## Zr3Mn7Fe2 (R-3m)
r2SCAN meta-GGA results
formation energy: -0.03 eV per atom

## Ru2MnAl (Fm-3m)
r2SCAN meta-GGA results
interband ε2 (0.5 eV): 39
interband ε2 (0.75 eV): 53
interband ε2 (1 eV): 55
interband ε2 (1.25 eV): 43
interband ε2 (1.5 eV): 35
interband ε2 (2 eV): 30

## Sc4Ru3Cu (P4/mmm)
r2SCAN meta-GGA results
plasma frequency: 4.82 eV
rms Fermi velocity: 5.49 ×10⁵ m/s
resistivity times mean free path: 12.9 ×10⁻¹⁶ Ω m²
lowest plasma frequency: 4.68 eV
highest plasma frequency: 5.09 eV
resistivity times mean free path along best axis: 12.9 ×10⁻¹⁶ Ω m²

## Ti₄Co₅Zn (P4/mmm)
r2SCAN meta-GGA results
mean Bader charge (Ti): 1.34 e
mean Bader charge (Co): -1.07 e
mean Bader charge (Zn): 0.01 e

## Y₄N₂Te₂S (C2/m)
r2SCAN meta-GGA results
distance to the next valence band: 0.44 eV

## Sc₈Co₂In (Imm2)
r2SCAN meta-GGA results
resistivity times mean free path along worst axis: 74.1 ×10⁻¹⁶ Ω m²

## KHgMnCl₅ (C2/c)
r2SCAN+U+rVV10 results
hole mass (at 13° from the normal to the bc plane): 1.5 m_e
hole mass (at 13° from c): 6.7 m_e

## PaS₃ (P2₁/m)
r2SCAN+rVV10 results
energy above hull: 0.0 meV/atom
cohesive energy: 5.58 eV/atom
density: 5.95 g/cm³
formation energy with spin-orbit coupling: -1.570 eV/atom